Computed values

| crystal | functional | remark | E_a relative to separately adsorbed reactants [eV] |
|---|---|---|---|
| the reaction CCH2CHCCCHCHC* + O* → CCHCHCCCHCHC* + OH* on Ir(100) | optB88-vdW//rev-vdW-DF2 | the same calculation in rev-vdW-DF2 missed its lab check; a much lower path may exist | 1.26 |